DFT (r2SCAN) predicts that interstitial Fe in amorphous HfO<sub>2</sub> (net charge +2, mean of per-cell minimum-energy sites) (remark: this method missed its lab check; a learned potential made the glass) has a distance from Fe to its nearest atom of 1.91 Å.